Computed values

O vacancy with Mg in place of Hf beside it near the interface of amorphous HfO2 on amorphous SiO2, depth in a-HfO₂ = 1.2 Å, relative to interface 1
functional: HSE06 hybrid DFT
remark: one site in one model; one charge is only metastable; the glass itself may hold the carrier; a nearby site is lower; a lower state of another sort isn't counted; this method missed its lab check
+1/0 CTL referenced to the VBM of amorphous HfO₂: -0.11 eV